{"formula": "AlZnZr₂(100) surface", "sg": "I4/mmm", "case": "4.3 Å thick film", "xc": "GGA-PBEsol", "γ_surf [J/m²]": 1.7}
{"formula": "La₃Cs₃Te₅S", "sg": "Cm", "xc": "PET-OMAD-S (machine-learned potential)", "G_Hill [GPa]": 11.27, "polycrystalline Young's modulus (Hill) [GPa]": 29.12, "largest normal-mode wavenumber at the simulation cell's Brillouin-zone center [cm^-1]": 195.6, "mixing enthalpy with respect to R3̄m CsLaS₂ and R3̄m CsLaTe₂ [meV/atom]": -11.25, "Poisson's ratio from the Hill-averaged bulk and shear moduli": 0.292, "speed of sound (longitudinal, polycrystalline) [km s⁻¹]": 2.740}
{"formula": "BiSn₃Te₄(101̄0) surface", "sg": "R3̄m", "case": "4.0 Å thick film", "xc": "r2SCAN meta-GGA", "calculated electronic band gap [eV]": 0.0}
{"formula": "Ag₃Pt", "sg": "Pm3̄m", "xc": "MS1", "electronic density of states near the Fermi level (within about 0.4 eV) [states/eV per atom]": 0.379}